Simulation summary

LDA (VASP, on a learned potential's structure, relaxed ang: 5) predicts that a Σ5(210) grain boundary in Mo with vacancies at both the loose and tight sites has a segregation energy normalised per defect of -2.88 eV and a grain boundary energy of 2.129 J/m2.

DFT (r2SCAN) predicts that a (11-22) grain boundary in Ru with S at interstitial site 1 and vacancies at both the expanded site and the compressed site has a segregation energy normalised per defect of -1.67 eV, a grain boundary energy of 1.19 J/m2, a grain-boundary free volume of 1.15 Å and a RA product of 1.076 fΩ m².

HSE06 (our DFT code, on a learned potential's structure, coarse mesh) predicts that a Σ3(111) twin boundary in molybdenum with sulfur atoms occupying interstitial positions 1 and 3 has a segregation energy normalised per defect of -2.49 eV.

PET-MAD (a learned potential) predicts that the C-doped Ru (10-14) GB (interstitial site 1) has a segregation energy normalised per defect of -1.26 eV, a grain boundary energy of 0.82 J/m2 and a grain-boundary free volume of 0.354 Å.

r2SCAN (VASP, on a learned potential's structure, cutoff ev: 450, mesh ang: 32, semicore: True) gives a (10-12) grain boundary in Ru with O in hole 1 and O in hole 2 a segregation energy normalised per defect of -1.67 eV and a grain boundary energy of -2.10 J/m2.

HSE06 (our DFT code, on a learned potential's structure, mesh ang: 32) predicts that a Σ5(210) grain boundary in Cu with S in hole 1 and S for its roomy atom has a segregation energy normalised per defect of -1.25 eV.

PET-MAD (a learned potential) gives a Σ5(310) Cu grain boundary with C at interstitial sites 1 and 3 a segregation energy normalised per defect of -0.28 eV, a grain boundary energy of 0.5 J/m2 and a grain-boundary free volume of 0.687 Å.

HSE06 (our DFT code, on a learned potential's structure, coarse mesh) predicts that a Σ3(111) W GB with H inserted in cavity 1 has a segregation energy normalised per defect of -1.01 eV and a grain boundary energy of 2.01 J/m2.

DFT (r2SCAN) gives a Σ17(530) grain boundary in Mo with O at interstitial site 2 a segregation energy normalised per defect of -2.39 eV, a grain boundary energy of 0.75 J/m2, a grain-boundary free volume of 0.466 Å and a RA product of 1.071 fΩ m².

r2SCAN (our DFT code, mesh ang: 32) gives the N-decorated Σ3(111) boundary in Co (interstitial position 1, 2× supercell) a segregation energy normalised per defect of -0.22 eV and a grain boundary energy of -0.18 J/m2.

r2SCAN (VASP, on a learned potential's structure, cutoff ev: 450, mesh ang: 32, semicore: True) gives a Σ9(221) boundary in rhodium with oxygen segregated to interstitial site 1 a segregation energy normalised per defect of -1.06 eV.

PET-MAD (a learned potential, grain ang: 16, relaxed ang: 11) gives the Cu Σ13(510) grain boundary (configuration 2, spacious and tight atomic sites both vacant) a segregation energy normalised per defect of -1.08 eV, a grain boundary energy of 1.142 J/m2 and a grain-boundary free volume of 0.188 Å.

r2SCAN (VASP, on a learned potential's structure, cutoff ev: 450, mesh ang: 32, semicore: True) gives the Σ5(310) GB of Mo (2-fold cell) interstitially co-doped with B at position 1 and C at position 2 a segregation energy normalised per defect of -2.62 eV and a grain boundary energy of -0.81 J/m2.

HSE06 (our DFT code, on a learned potential's structure, mesh ang: 24) gives a Σ11(113) grain boundary in Rh with B for its tight atom a segregation energy normalised per defect of -0.34 eV and a grain boundary energy of 0.13 J/m2.

r2SCAN (our DFT code, on a learned potential's structure, coarse mesh) predicts that the second structural variant of the Σ9(114) W boundary with Cl segregated to the spacious substitutional site has a segregation energy normalised per defect of -2.37 eV.

r2SCAN (VASP, on a learned potential's structure, cutoff ev: 450, mesh ang: 32, semicore: True) predicts that a (10-13) ruthenium grain boundary decorated with carbon in interstice 1 and oxygen in interstice 2 has a segregation energy normalised per defect of -0.81 eV and a grain boundary energy of -0.35 J/m2.

r2SCAN (our DFT code, on a learned potential's structure, mesh ang: 32, spin orbit: True) predicts that a Σ27(552) tungsten grain boundary (second variant) with fluorine and hydrogen replacing the host atoms at the large-volume and small-volume sites respectively has a segregation energy normalised per defect of -0.78 eV.

DFT (r2SCAN) gives a Σ3(112) W GB with C inserted in cavity 1 a segregation energy normalised per defect of -1.82 eV, a grain boundary energy of -1.53 J/m2 and a grain-boundary free volume of 0.446 Å.

DFT (r2SCAN) predicts that a Σ3(112) W GB with O inserted in cavity 1 has a segregation energy normalised per defect of -1.81 eV and a grain-boundary free volume of 0.561 Å.

r2SCAN (VASP, on a learned potential's structure, coarse mesh) gives the Rh Σ5(210) grain boundary with S at interstitial site 1 a segregation energy normalised per defect of -1.93 eV.

HSE06 (our DFT code, on a learned potential's structure, mesh ang: 32) gives the Mo Σ11(332) grain boundary substitutionally co-doped with O (loose site) and S (tight site) a segregation energy normalised per defect of -1.80 eV.

r2SCAN (our DFT code, on a learned potential's structure, grain ang: 14, mesh ang: 32, relaxed ang: 10) gives a Σ27(115) grain boundary in Cu with O at interstitial site 1 a segregation energy normalised per defect of -0.9 eV.